Calculated properties

Crystal; Space group; Method; Remark; Formation energy [eV/atom]
InAl2P2As; I-4m2; PBEsol+D3(BJ); -; -0.34
AuBiOSe; Cmme; PBEsol; -; -0.63
TiSi2C3; P3m1; PBEsol; -; -0.17
Ru3NiSi2; P-4m2; PET-OMat-S (machine-learned potential); -; -0.20
Mo2IrRh; Pmm2; AM05; -; -0.28
TaCuCo4; F-43m; PET-OMat-S (machine-learned potential); -; -0.08
CaLa2O4; Fd-3m; PBEsol; -; -3.19
Rb2KPdF6; I4/m; vdW-DF3-opt1; -; -2.34
TiMoWAl; P4mm; LDA; doubtful: it includes the strain energy of another functional's geometry; -0.19
SrCaLa2Cu; P4/mmm; SG4; -; 0.14
Na2TlPS4; I-42m; PBEsol; -; -0.72
Ta3Zr5; P4/mmm; AM05; -; 0.15
ordered Sr0.5Ca0.5TiF5; C2; LDA; doubtful: it includes the strain energy of another functional's geometry; -3.74
VMo; Fd-3m; HSE06; -; -0.11
SbPSSe2; Cm; MACE-MPA-0+D3(BJ) (machine-learned potential); -; -0.12
Ba4Mg2PtAuSn4; Imm2; SOGGA11; -; -0.74
Mg2ScIn; P4/mmm; r²SCAN; -; -0.31
ordered Cd0.8Hg0.2Se0.2Te0.8; R3m; PBEsol; -; -0.36
Pb5Si3; Amm2; WC; doubtful: it includes the strain energy of another functional's geometry; 0.39
CeCuOTe; P4/nmm; r²SCAN; -; -2.00
ScAg5Si; P4/mmm; MACE-MPA-0 (machine-learned potential); -; 0.02
Y4S; R-3m; r²SCAN; -; -0.88
AgGa2SbSe2; I-4m2; LDA; doubtful: it includes the strain energy of another functional's geometry; -0.23
K2SrOsO6; Fm-3m; r²SCAN+D3(BJ); -; -1.87